DFT results

[r2SCAN] Al replacing In, plus added H, near the interface of an amorphous HfO2 layer on amorphous In2O3, distance from interface 1 into the amorphous In2O3: 0.3 Å (remark: one site in one model; shallow levels aren't counted): stable charge state across the a-In2O3 band gap = 1 e